First-principles data

cubic Ti2CoGa (space group F-43m) was studied in PBEsol+DMFT, where its largest lasting moment of a d shell in the paramagnet equals 1.023 μB, its largest instantaneous moment of a d shell equals 1.856 μB and its mass enhancement of the quasiparticles equals 1.821.
3R-MoS2 (space group R3m) was studied in PBEsol+DMFT, where its largest lasting moment of a d shell in the paramagnet equals 0.011 μB and its largest instantaneous moment of a d shell equals 1.725 μB.
WNbSiN (space group Pmm2) was studied in PBEsol+DMFT, where its largest lasting moment of a d shell in the paramagnet equals 0.093 μB, its largest instantaneous moment of a d shell equals 1.690 μB and its mass enhancement of the quasiparticles equals 1.064.
Within PBEsol+DMFT, cubic LiRu2Si (space group Fm-3m) is found to have a largest lasting moment of a d shell in the paramagnet of 0.180 μB, a largest instantaneous moment of a d shell of 1.461 μB and a mass enhancement of the quasiparticles of 1.245.
tetragonal Ca4CoCuAg2N2 (space group I4/mmm) (lattice parameters set to Sr4CoCuAg2N2 values) was studied in PBEsol+DMFT, where its largest lasting moment of a d shell in the paramagnet equals 2.792 μB and its largest instantaneous moment of a d shell equals 2.932 μB.
Within PBEsol+DMFT, monoclinic Ta2AgPdAl2 (space group C2/m) (lattice parameters set to Ta2CuPdAl2 values) is found to have a largest lasting moment of a d shell in the paramagnet of 0.030 μB, a largest instantaneous moment of a d shell of 0.778 μB and a mass enhancement of the quasiparticles of 1.007.
VPd3 (space group Pm-3m) was studied in PBEsol+DMFT, where its largest lasting moment of a d shell in the paramagnet equals 1.752 μB, its largest instantaneous moment of a d shell equals 2.454 μB and its mass enhancement of the quasiparticles equals 2.614.
tetragonal CoAg5 (space group P4/mmm) was studied in PBEsol+DMFT, where its largest lasting moment of a d shell in the paramagnet equals 1.879 μB and its largest instantaneous moment of a d shell equals 1.967 μB.
Within PBEsol+DMFT, tetragonal FeAlGe (space group P4/nmm) (+2.25% shear, axes [110] and [001]) is found to have a largest lasting moment of a d shell in the paramagnet of 0.255 μB, a largest instantaneous moment of a d shell of 1.659 μB and a mass enhancement of the quasiparticles of 1.329.
Sc2CoAg (space group P4/mmm) was studied in PBEsol+DMFT, where its largest lasting moment of a d shell in the paramagnet equals 0.431 μB, its largest instantaneous moment of a d shell equals 1.488 μB and its mass enhancement of the quasiparticles equals 1.423.
Within PBEsol+DMFT, ScCo2Sn (space group Fm-3m) (+3% biaxial strain in the (001) plane) is found to have a largest lasting moment of a d shell in the paramagnet of 0.525 μB, a largest instantaneous moment of a d shell of 1.456 μB and a mass enhancement of the quasiparticles of 2.156.
Within PBEsol+DMFT, Heusler TiCo2Sn (space group Fm-3m) is found to have a largest lasting moment of a d shell in the paramagnet of 0.550 μB, a largest instantaneous moment of a d shell of 1.593 μB and a mass enhancement of the quasiparticles of 2.050.
hexagonal Cr3N (space group P6_322) was studied in PBEsol+DMFT, where its largest lasting moment of a d shell in the paramagnet equals 0.381 μB, its largest instantaneous moment of a d shell equals 2.063 μB and its mass enhancement of the quasiparticles equals 1.484.
Within PBEsol+DMFT, HfFe3Al2 (space group Cmmm) is found to have a largest lasting moment of a d shell in the paramagnet of 0.584 μB, a largest instantaneous moment of a d shell of 1.756 μB and a mass enhancement of the quasiparticles of 1.674.
Within PBEsol+DMFT, orthorhombic VMnIrNi (space group Pmmm) (uniaxial strain ∥ [100]: +1%) is found to have a largest lasting moment of a d shell in the paramagnet of 2.292 μB and a largest instantaneous moment of a d shell of 2.899 μB.
cubic NbRuFe4 (space group F-43m) was studied in PBEsol+DMFT, where its largest lasting moment of a d shell in the paramagnet equals 1.301 μB, its largest instantaneous moment of a d shell equals 2.170 μB and its mass enhancement of the quasiparticles equals 2.864.